Calculations on a 2D sheet of HfZrSnS$_6$ [No. 146] (1 layer) with DFT-LDA yield an ionization potential of 6.78 eV.
Calculations on the (010) surface plane of In$_3$Al$_2$P$_5$ [No. 8] (4.0 Å film) with DFT (PBEsol) yield an ionization potential of 5.66 eV.
With HSE12, we obtain for the (010) surface plane of Al$_2$BAs$_3$ [No. 44] (17.1 Å film) an ionization potential of 5.20 eV.
Calculations on the (100) surface plane of bismuth orthoborate (BiBO$_3$) [No. 14] (12.4 Å film) with PBEsol+D3(BJ) yield an ionization potential of 5.74 eV.
Calculations on the (100) surface plane of CdZn$_2$STe$_2$ [No. 44] (12.6 Å film) with HISS+SOC yield an ionization potential of 5.90 eV.
With HISS+SOC, we obtain for the (100) surface of BaAgBi [P4/nmm] (12.4 Å film) an ionization potential of 3.24 eV.
Calculations on the (100) surface of CaO3 [Aea2] (11.3 Å film) with r²SCAN+D4 yield an ionization potential of 4.87 eV.
Calculations on a neutral sulfur vacancy (V$_{S}$) (site 1 of 2) in a sheet of Mo$_3$S$_2$Se$_4$ (27-atom cell) with r2SCAN meta-GGA (remark: doubtful) yield an ionization potential of 5.20 eV.
Calculations on a sheet of PdSe6I2 with r²SCAN+D3(BJ) yield an ionization potential of 5.75 eV.
Calculations on a sheet of Bi2Se2Te with rMGGAC (remark: doubtful) yield an ionization potential of 5.81 eV.
With HSEsol+SOC, we obtain for the (010) surface plane of InGaTe$_3$ [No. 14] (8.1 Å film) an ionization potential of 5.68 eV.
Calculations on the (110) surface plane of RbPS$_3$ [No. 71] (5.4 Å film) with HSE06 hybrid DFT yield an ionization potential of 5.97 eV.